Simulation summary

SevenNet-l3i5 (machine-learned potential) run on monoclinic Cu5Ni [P2/m] finished: volume = 11.6 Å^3/atom
MACE-MPA-0 (machine-learned potential) run on orthorhombic Ba3O8Sn2Sr [Amm2] finished: volume = 16.6 Å^3/atom